Calculated properties

With PBEsol, we obtain for the band of the Si-O stretch of OH bonded to Si (mixed with the motion of the slab's own bonds; the higher in wavenumber of 2 such; one mode per cell) at the reacting site before the step O-Hf(C5H5)(NMe2)2* → O-HfH(C5H5)(NMe2)* + MeN=CH2 (earlier: HfCp(NMe2)3 binds at O-H and loses NMe2 as HNMe2) on α-cristobalite SiO2(101) with 4.9 single silanols per nm² (1.6 nm² cell) a mean length of the stretching bonds of 1.612 Å. With LAK on r2SCAN geometries, we obtain for an O atom (bonded to 1 Ga and 2 Zn at 1.83 to 1.97 Å) in amorphous InGaZnO4 of low density (5.24 g/cm³) (defect-free, quenched sample 6) (remark: such values missed their lab check; a learned potential made the glass) a quadrupole coupling C_Q of ¹⁷O of 4.83 MHz. With LAK on r2SCAN geometries, we obtain for an In atom (neighbours O at 2.16, 2.18, 2.18, 2.25, 2.26 and 2.31 Å; nearest metal Zn at 3.03 Å; 4.94 Å from the defect) at an O vacancy (charge +1; the missing O was bonded to 1 In and 3 Zn; nearest metals Zn at 1.9 Å, In at 1.9 Å, Zn at 2.3 Å, Zn at 2.5 Å and Zn at 3.5 Å) in amorphous In-Ga-Zn oxide (In:Ga:Zn = 1:1:2) (remark: not checked against measurements; a learned potential made the glass; the isotropic part lacks core polarization; this form is never the stable one in HSE06) an isotropic ¹¹⁵In hyperfine coupling of 27.5 MHz, a principal ¹¹⁵In hyperfine value (smallest in size) of 26.1 MHz, a principal ¹¹⁵In hyperfine value (middle in size) of 26.5 MHz and a principal ¹¹⁵In hyperfine value (largest in size) of 29.8 MHz. Calculations on Si2H6* dissociation to 2 SiH3* on Rh(111) pre-covered with 4.0 Cl atoms/nm² (simulation cell of 1.01 nm² in the surface plane) with harmonic transition-state theory on RPBE//rev-vdW-DF2 (remark: the path may rise further; any barrier to entering the layer is left out; only an estimate, as no saddle converged; further bonds break past the saddle) yield a log10 of the reaction probability per collision from the gas (300 °C, if the layer doesn't block it) of -7.1. Calculations on tungsten aluminium boride (Cmcm, No. 63) (single-crystalline, (111) top surface, I ∥ [10-1], specularity parameter p = 0 at all surfaces) with r2SCAN + a Boltzmann size-effect model (remark: not checked against measurements; its bulk resistivity comes from a calculation that missed its lab check) yield a square-wire resistivity at 295 K (5 nm wide) of 42.8 μΩ cm, a square-wire resistivity at 295 K (10 nm wide) of 29.6 μΩ cm and a square-wire resistivity at 295 K (20 nm wide) of 22.7 μΩ cm. With r2SCAN, we obtain for an O vacancy in amorphous In-Ga-Zn oxide (In:Ga:Zn = 2:1:2) (161-atom sample no. 5) (remark: a learned potential made the glass; not checked against measurements) a mean energy over all O sites, relative to the most stable form found (charge +2, each only locally relaxed) of 1.92 eV and a standard deviation of the energy over all O sites (charge +2, each only locally relaxed) of 0.75 eV. Calculations on a titanium dopant on a zinc site in zinc telluride (best-case growth conditions for incorporation, μ_Ti = -0.75 eV and μ_Zn = -0.08 eV with the elemental standard states as zero) with r2SCAN+rVV10 with HSE06 band edges (remark: the defect may not keep this charge in a larger cell; not checked against measurements) yield a formation energy with Fermi level at valence band top (charge -2) of 6.49 eV. With r2SCAN, we obtain for Si3N4 (P63/m) (β-Si3N4-type structure, in shear on (01-10) along [2-1-10], other stresses relaxed) a distance between the Si-N neighbours that the load stretches most (at 0% shear strain) of 1.734 Å, a distance between the Si-N neighbours that the load stretches most (at 1.4% shear strain) of 1.737 Å, a distance between the Si-N neighbours that the load stretches most (at 3.5% shear strain) of 1.742 Å, a distance between the Si-N neighbours that the load stretches most (at 7% shear strain) of 1.751 Å, a distance between the Si-N neighbours that the load stretches most (at 10.5% shear strain) of 1.761 Å and a distance between the Si-N neighbours that the load stretches most (at 14% shear strain) of 1.771 Å. With ωB97M-V//ωB97X-D3(BJ), we obtain for the gas-phase dissociation MoBr2(CO)3 → MoBr(CO)3 + Br (remark: not checked against measurements; a ground state's spin is unsure) a bond dissociation energy at 0 K of 2.47 eV. With ωB97M-V//r2SCAN+rVV10, we obtain for the reaction WF6 → WF5* + F* on amorphous Al2O3 with 7.2 OH per nm² (1.11 nm² cell) (remark: r2SCAN+rVV10 missed its lab check on barriers; a higher saddle may lie on the way; one patch of a glass that a learned potential made; other bonds change too; the saddle may be that of another motion; the slab has a lower form) a transition-state energy (relative to the separated reactants) of -1.54 eV. Calculations on gaseous RuMeCl2⁻ (triplet, anion of: dichloro(methyl)ruthenium) with r2SCAN-D4//ωB97X-D3(BJ) (remark: the singlet is spin-contaminated, so the true gap is probably about twice this) yield an electronic energy of the singlet relative to the triplet of 0.39 eV. With RPBE//PBE0-D3(BJ), we obtain for the gas-phase reaction Al(C2H5)2Cp → Al(C2H5)(CH2)Cp + CH3 (remark: not checked against measurements) a reaction enthalpy at 298 K of 306.6 kJ/mol. With LAK, we obtain for Lu8Te (P-62m, No. 189) (r2SCAN lattice parameters and atomic positions) a ballistic conductance per area (across the (0001) plane) of 0.533 ×10¹⁵ S/m², a ballistic conductance per area (across the (10-10) plane) of 0.201 ×10¹⁵ S/m², a ballistic conductance per area (across the (11-20) plane) of 0.202 ×10¹⁵ S/m² and a ballistic conductance per area (across the (10-11) plane) of 0.491 ×10¹⁵ S/m². With harmonic transition-state theory on optB88-vdW//rev-vdW-DF2, we obtain for the splitting of CHC(C)CHCHC* into CHCHC* and CHCC* on the NiSi2(111) surface with silicon as the outermost layer (remark: the same calculation in rev-vdW-DF2 missed its lab check on barriers; the surface itself rearranges) a log10 of the forward rate constant in s⁻¹ (200 °C) of 2.6, a log10 of the forward rate constant in s⁻¹ (300 °C) of 4.4, a log10 of the forward rate constant in s⁻¹ (400 °C) of 5.7 and a log10 of the backward rate constant in s⁻¹ (300 °C, per site at unit coverages) of 8.1. Calculations on NbBr2 on the Si-terminated (10-12) surface of NbSi2 with optB88-vdW//rev-vdW-DF2 (remark: the same calculation in rev-vdW-DF2 missed its lab check; the surface itself rearranges) yield a formation energy (against Nb(s), HBr(g) and H2(g)) of -3.63 eV. Calculations on the tin–vacancy pair moving on the zirconium sublattice in baddeleyite (zirconium(IV) oxide) (path: the lowest for long-range travel along one line, charge -4) with r2SCAN (remark: a rival form or path lies close; not checked against measurements) yield a migration barrier at a hydrostatic volume change of -1.5% of 2.299 eV, a migration barrier at a hydrostatic volume change of +1.5% of 2.413 eV, a migration barrier at -2% biaxial strain in the (001) plane of 2.436 eV, a migration barrier at +2% biaxial strain in the (001) plane of 2.219 eV, a migration barrier at -1% strain under uniaxial stress along [100] of 2.338 eV and a migration barrier at +1% strain under uniaxial stress along [100] of 2.398 eV.